Simulation summary

amorphous SiO2 with 4.1 OH per nm², p-toluidine adsorbed, 1.45 nm² cell | transition-state theory on HSE06-D3(BJ)//r²SCAN+rVV10 (remark: not checked against measurements; one patch of a glass that a learned potential made; the slab has a lower form) | Arrhenius E_des for intact molecular desorption at 250 °C 1.18 eV | log10 of the rate coefficient for molecular desorption in s⁻¹ at 150 °C 4.5 | log10 of the rate coefficient for molecular desorption in s⁻¹ at 250 °C 7.2 | log10 of the rate coefficient for molecular desorption in s⁻¹ at 350 °C 9.0 | log10 of the rate coefficient for molecular desorption in s⁻¹ at 450 °C 10.3